amorphous HfO2 with 6.7 OH per nm², methoxo(methyl)bis(methylcyclopentadienyl)hafnium adsorbed on a full inhibitor layer of bis(dimethylamino)dimethylsilane (bound by SiMe2(NMe2)2 + H* → SiC4H12N* + C2H7N; 1.7 per nm²), less one molecule per cell,, 1.19 nm² cell / r2SCAN+rVV10 (remark: not checked against measurements; one patch of a glass that a learned potential made) / molecular adsorption energy (negative if bound): -1.40 eV